First-principles data

compound  symmetry  functional  bulk modulus [GPa]  expt.
Ga12O17  C2/m  r2SCAN  161  -
Ti15Mo5N19  P4/m  r2SCAN  302  -
CsCl-type LiPd  Pm-3m  r2SCAN  82  -
Ag2HgSiSeS3  Cm  r2SCAN  54  -
Sc3Hf11C13  R-3m  PBEsol  214  -
Rh4Pd2Pt  R-3m  PBEsol  265  -
Ca2ZnTiO5  Pnma  r2SCAN+rVV10  149  -
Sr3GaSb3  P2_1/c  r2SCAN+rVV10  39  bulk modulus = 39.4 GPa (speed of sound)